DFT results

Calculations on scheelite LuVO4 (+0.8% biaxial strain parallel to (001)) with hybrid DFT (HSE06) yield an electron effective mass of 2.05 m_e. With r2SCAN+D4, we obtain for C22H24S2 (P-1) (at 1.5 GPa) (remark: doubtful) an electron effective mass of 4.39 m_e.